{"compound": "NiSi2", "space_group": "Fm-3m", "system": "Ti on Ni's site", "method": "RPBE", "remark": "not checked against measurements; the real crystal may never be dilute in its defects", "E_f − E_f,min for Ti sites, Ni-rich limit bounded by zero native defect formation energy [eV]": 1.57, "E_f − E_f,min for Ti sites, Si-rich limit bounded by zero native defect formation energy [eV]": 0.17, "formation energy above that of the most favorable Ti site, for chemical potentials at the middle of their allowed range [eV]": 0.82}
{"compound": "InGaZnO₄", "space_group": "No. 10", "system": "lithium–hydrogen complex (Li_{Zn}–Hᵢ), Ga and Zn ordered in rows, charge +1, spin 1/2, about C1 symmetry, nucleus: H with 1 O at 0.99 Å and 1 Li at 1.82 Å, part of the defect, 3.1 Å from the atom with the most spin", "method": "HSE", "¹H principal hyperfine coupling constant (smallest in magnitude) [MHz]": -1.31, "median-magnitude eigenvalue of A(¹H) [MHz]": -2.65, "¹H principal hyperfine coupling constant (largest in magnitude) [MHz]": 3.98}
{"compound": "bilayer ZrSe₂ in antiparallel alignment as it slides from the AbC AcB to the AbC BaC configuration", "system": "strain: +2% biaxial, stacking order: bottom → top, anions: uppercase", "method": "HSE06-D3(BJ) on r2SCAN+rVV10 geometries", "remark": "not checked against measurements", "Δ(V_vac,top − V_vac,bottom) [mV]": -79.7, "switchable 2D polarization (half the absolute change in out-of-plane dipole moment per unit area) [pC/m]": 0.353}
{"compound": "free-standing (110) film of 3 cation layers cut from zinc blende (F-43m) ZnO", "system": "indices in the a, b, c = 4.5, 4.5, 4.5 Å setting, adsorbate-free", "method": "r2SCAN+rVV10", "remark": "not checked against measurements", "mean d(M–O_3c) at the surface [Å]": 1.90, "⟨q_Bader⟩ of surface O_3c [e]": -1.21}
{"compound": "amorphous In-Ga-Zn oxide (In:Ga:Zn = 3:1:1)", "system": "Zn atom (neighbours O at 1.92, 1.98 and 2.00 Å; H at 1.68 Å; nearest metal In at 2.79 Å; 1.68 Å from the defect) at interstitial H (charge -1; as H on metal; nearest metals Zn at 1.7 Å, In at 1.9 Å, Zn at 2.5 Å, Ga at 3.0 Å and In at 3.1 Å)", "method": "HSE06 on r2SCAN geometries", "remark": "such values missed their lab check; a learned potential made the glass; usually not the lowest form at this charge; the sign means little, as η is near 1", "⁶⁷Zn quadrupole coupling C_Q (eQV_zz/h) [MHz]": -12.6, "EFG asymmetry parameter η": 0.99}
{"compound": "dipolar dissociation (DD) channel e⁻ + CHF₂CF₂ → F⁻ + [CHF₂CF]⁺ + e⁻ (gas phase)", "system": "parent molecule: 1,1,2,2-tetrafluoroethyl radical", "method": "r2SCAN-D4//ωB97X-D3(BJ)", "remark": "not checked against measurements", "thermochemical onset at 0 K [eV]": 11.52}
{"compound": "Si₂H₆* → 2 SiH₃* on O-precovered Ru(0001) (11.8 O/nm²)", "system": "surface cell area 1.02 nm²", "method": "RPBE//rev-vdW-DF2", "remark": "not checked against measurements; it may split as it lands", "surface reaction energy ΔE, each adsorbate in its own cell [eV]": -0.73}
{"compound": "hydroxylated monoclinic HfO₂(001) with 7.6×10¹⁴ cm⁻² bridging OH groups", "system": "reaction O-H* + Hf(NMe2)4 → O-Hf(NMe2)3* + HNMe2 (first ligand exchange), 1.06 nm² surface cell", "method": "HSE06-D3(BJ)//r2SCAN+rVV10", "remark": "r2SCAN+rVV10 missed its lab check on barriers; a barrierless path may exist; a lower path may exist; crowded by its periodic images", "Ea (relative to the adsorbed state) [eV]": 0.13, "ΔE‡ measured from the infinitely separated reactants [eV]": -2.37, "backward barrier from the adsorbed products [eV]": 0.31}
{"compound": "H-covered GaN(0001) surface", "system": "neutral O atom on N's site, 0.75 ML H coverage, 1.05 nm² surface cell", "method": "HSE06-D3(BJ)//r2SCAN+rVV10", "remark": "r2SCAN+rVV10 missed its lab check; the polar slab has an unscreened field; the reference has a trapped carrier, so it depends on that one's depth", "E_seg(6→2), negative = favourable [eV]": -1.16, "segregation energy from the sixth to the fourth atomic layer, negative if favourable [eV]": -0.45}
{"compound": "BO adsorbed on the Ni/Si-terminated NiSi(111) surface", "method": "rev-vdW-DF2", "net adsorbate charge (Bader partitioning of the electron density) [e]": -1.24, "adsorption-induced work function change at a coverage of one adsorbate per 1.16 nm² [eV]": 0.15, "highest unscaled harmonic adsorbate frequency ω_max [cm^-1]": 958}
{"compound": "(105)[010] symmetrical tilt grain boundary in C11b MoSi₂", "method": "RPBE", "remark": "not checked against measurements", "excess energy of the grain boundary per unit area [J/m²]": 1.508}
{"compound": "amorphous SiO2 with 4.1 OH per nm²", "system": "trichloro(cyclopentadienyl)hafnium adsorbed on a full inhibitor layer of (dimethylamino)trimethylsilane (bound by SiMe3(NMe2) + H* → SiC3H9* + C2H7N; 2.8 per nm²), less one molecule per cell,, 1.45 nm² cell", "method": "ωB97M-V//r2SCAN+rVV10", "remark": "not checked against measurements; one patch of a glass that a learned potential made; the slab has a lower form", "molecular adsorption energy, E(surface + molecule) − E(surface) − E(molecule) [eV]": -0.84}
{"compound": "pristine p(2×2)-reconstructed Si(100) with buckled dimers", "system": "surface Si atom (bonded to 3 Si, and to N of the adsorbate; 0.2 Å below the adsorbate-free surface's top heavy atom) beside the adsorbed product of the step HfCp(NMe2)3 → Hf(C5H5)(NMe2)2* + NMe2*, surface concentration Γ = 0.85 nm⁻²", "method": "PBEsol ΔSCF on r2SCAN+rVV10 geometries", "remark": "its lab check passed, but had no case like this; the product may have lower forms", "Si 2p3/2 core ionization energy (relative to the vacuum level of the surface with no adsorbate, calibrated using one experimental peak) [eV]": 104.56, "EB(Si 2p3/2) − EB(substrate Si 2p3/2) [eV]": 0.22}
{"compound": "initially bare Al(110), after adsorbing 4.4 Cl per nm²", "system": "reaction HCl(g) → Cl(surface) + 1/2 H2(g), 0.90 nm² cell", "method": "RPBE//r2SCAN+rVV10", "remark": "r2SCAN+rVV10 missed its lab check", "mean reaction energy between zero coverage and this coverage [eV]": -1.15}
{"compound": "shorted Hf₀.₅Zr₀.₅O₂-based FeCAP (Pca21 phase, (001) orientation) with CoSi₂(001) electrodes terminated by silicon", "system": "thickness 12 cation planes, ordered alloy, CoSi₂ (fluorite structure) strained to the film, abrupt single-domain model, P relative to cubic fluorite", "method": "r2SCAN+rVV10", "remark": "not checked against measurements; the electrode is strained by up to 5.1%", "out-of-plane zero-field polarization of the structure at the film center, relative to cubic fluorite [μC cm⁻²]": 55.0, "electric displacement field at the center of the film [μC cm⁻²]": 54.9, "through-thickness strain in the middle of the film relative to bulk strained to the same in-plane lattice [%]": 0.0}
{"compound": "polar Pca2₁ ZrO₂ containing Mg on 3.12% of cation sites together with compensating O-site vacancies on 1.56% of O sites", "system": "unstressed, one Zr₃₁MgO₆₃ special quasi-random structure, single-domain, long axis labelled 1, positive 3 along the polarization relative to the fluorite parent phase", "method": "DFT-LDA", "remark": "not checked against measurements", "piezoelectric coefficient e33 [C/m2]": -1.60, "piezoelectric coefficient e31 [C/m2]": -0.97, "piezoelectric coefficient e32 [C/m2]": -1.66, "piezoelectric coefficient e15 [C/m2]": -0.16, "piezoelectric coefficient e24 [C/m2]": 0.77}